DFT results

We ran HISS on MgRuSn (Pmmm, no. 47) (using the MgRuGa cell parameters) and found that its N(E) within ~0.2 eV of EF is 0.297 states/eV per atom and its avg. Fermi velocity vF is 9.624 10⁵ m/s.
When MgLaYAl (F4̄3m, no. 216) is calculated with LDA, the N(E) within ~0.2 eV of EF is 0.728 states/eV per atom and the avg. Fermi velocity vF is 2.646 10⁵ m/s.
When TaNb2Cr2Mo (Cmmm) (+2.4% biaxial strain in the (010) plane, other dimensions held) is calculated with LDA, the N(E) within ~0.2 eV of EF is 0.800 states/eV per atom, the total energy per atom referenced to zero strain is 28.02 meV atom⁻¹ and the mean in-plane normal stress in the tension-positive convention is 11.72 GPa.
We ran r2SCAN on Sr₂Rh (Fm3̄m, no. 225) and found that its N(E) within ~0.2 eV of EF is 0.949 states/eV per atom and its avg. Fermi velocity vF is 3.343 10⁵ m/s.
We ran LDA on Ni₂C (Pnnm, no. 58) and found that its N(E) within ~0.2 eV of EF is 0.245 states/eV per atom.
We ran r2SCAN on ordered Ti₂Mo₀.₅W₀.₅C₂ (Pm, no. 6) (biaxial ε∥ = -1.5%, (001) plane) and found that its N(E) within ~0.2 eV of EF is 0.240 states/eV per atom, its total energy per atom referenced to zero strain is 8.401 meV atom⁻¹ and its mean in-plane normal stress in the tension-positive convention is -8.075 GPa.
We ran r2SCAN on ScRu3B2 (P6/mmm) and found that its N(E) within ~0.2 eV of EF is 0.595 states/eV per atom, its Drude plasma energy ħω_p averaged over directions is 4.557 eV, its ωp (basal plane) is 3.847 eV, its unscreened plasma frequency along c is 5.720 eV, its direction-averaged resistivity scaling figure of merit (ρ0λ) is 11.07 10⁻¹⁶ Ω m² and its ab-plane ρ × λ is 13.43 10⁻¹⁶ Ω m².
When BaPdSn2 (R-3m) is calculated with GAM, the N(E) within ~0.2 eV of EF is 0.359 states/eV per atom and the avg. Fermi velocity vF is 5.620 10⁵ m/s.
When 1T-TiS2 (P-3m1) (+3.6% shear strain between [1-100] and [11-20]) is calculated with LDA, the N(E) within ~0.2 eV of EF is 0.188 states/eV per atom, the avg. Fermi velocity vF is 2.917 10⁵ m/s, the total energy per atom referenced to zero strain is 4.430 meV atom⁻¹ and the shear stress is 2.275 GPa.
When Ge2Sn (P4/nmm) (on the lattice of Ni2Sn) is calculated with PBEsol, the N(E) within ~0.2 eV of EF is 0.382 states/eV per atom, the Drude plasma energy ħω_p averaged over directions is 11.69 eV, the ωp (basal plane) is 12.25 eV, the unscreened plasma frequency along c is 10.49 eV, the direction-averaged resistivity scaling figure of merit (ρ0λ) is 5.465 10⁻¹⁶ Ω m² and the ab-plane ρ × λ is 5.087 10⁻¹⁶ Ω m².
When AgAl₄ (R3̄m, no. 166) (-1% [112̄0] uniaxial strain) is calculated with PBEsol, the N(E) within ~0.2 eV of EF is 0.319 states/eV per atom, the total energy per atom referenced to zero strain is 0.439 meV atom⁻¹ and the uniaxial normal stress (compression negative) is -0.719 GPa.
When η-Hf3N2 (R-3m) is calculated with PBEsol, the N(E) within ~0.2 eV of EF is 0.341 states/eV per atom.
We ran SCAN on ScTiCu₄In₂ (P4/mmm, no. 123) and found that its N(E) within ~0.2 eV of EF is 0.282 states/eV per atom.
We ran r²SCAN+D3(BJ) on Ti3Te2 (I4/mmm) (on the lattice of Hf3Te2) and found that its N(E) within ~0.2 eV of EF is 0.891 states/eV per atom.
When anti-CdI2-type Ti₂O is calculated with r2SCAN, the N(E) within ~0.2 eV of EF is 0.323 states/eV per atom, the avg. Fermi velocity vF is 4.231 10⁵ m/s, the Drude plasma energy ħω_p averaged over directions is 3.803 eV, the ωp (basal plane) is 3.172 eV, the unscreened plasma frequency along c is 4.822 eV and the direction-averaged resistivity scaling figure of merit (ρ0λ) is 16.22 10⁻¹⁶ Ω m².
When HfV2C2 (Immm) is calculated with LDA, the N(E) within ~0.2 eV of EF is 0.333 states/eV per atom.